Task: estimate the optB88-vdW result for CuCo2Sn2 in Pmma, No. 51.
Answer: theoretical bandgap energy 0.00 eV

Q: What does rSCAN give for Ta3Co5 in Cmmm, No. 65?
A: The theoretical bandgap energy is 0.00 eV.

Q: What does HSE06 give for Co2Ni3Pt5Cu6 in P1, No. 1 (P1 ordered phase, 47% dissimilar pairs)?
A: The theoretical bandgap energy is 0.00 eV.

Task: estimate the SOGGA result for ordered MnTe0.375Se0.625 in Cm, No. 8 (using the Zn8Te3Se5 cell parameters).
Answer: theoretical bandgap energy 0.00 eV